First-principles data

MoTiHf2N4 in P2/m, #10 was studied in optB86b-vdW, where its electronic density of states near the Fermi level (within about 0.2 eV) equals 0.317 states/eV per atom.
Si2Ge3C in Imm2, #44 (+0.5% equibiaxial strain in (001)) was studied in hybrid DFT (HSE06), where its lowest ω_opt(Γ) (< 0 if imaginary) equals 106.5 cm-1.
wolframite nickel tungstate ((010)-plane biaxial strain: +1.5%, cell clamped out of plane) was studied in optB88-vdW (remark: not the ground state), where its calculated E_gap equals 0.58 eV. Experiment gives unstrained NiWO4 (wolframite, P2/c) a band gap of 2.97 eV.
Ge7Si5C2 in R3m was studied in SevenNet-l3i5 (machine-learned potential), where its GH equals 30.83 GPa, its Hill-averaged Young's modulus equals 82.31 GPa, its C11 equals 107.0 GPa, its C12 equals 55.27 GPa, its C13 equals 68.92 GPa and its C33 equals 174.5 GPa.
NiCo3Fe8 in C2/m, #12 was studied in HSE12s (remark: doubtful: the cell and its end members may not have kept one structure), where its ΔH_mix relative to Fe2Co (I4/mmm) and Fe2Ni (I4/mmm) equals -11.00 meV per atom.
Within DFT-PBEsol, Al2Si2S3O3 in P1 (remark: without LO-TO splitting) is found to have an ω_max(Γ) of 850 cm-1.
Zn2Ni3W in P4/mmm, #123 was studied in DFT (r2SCAN), where its cell volume per atom equals 12.1 Å^3/atom.
Al4NiRhRu2 in Pmm2, #25 (uniaxial [100] strain of -3%) was studied in DFT-PBEsol, where its total EPC strength λ equals 0.094 and its mean free path le of conduction electrons at 300 K equals 35.24 nm.